DFT results

| Formula | Space group | System | Functional | V/N [Å³/atom] |
|---|---|---|---|---|
| rhombohedral MnFeCo3Ni3 | R-3m, No. 166 | -0.8% (0001) biaxial strain | DFT-PBEsol | 10.5 |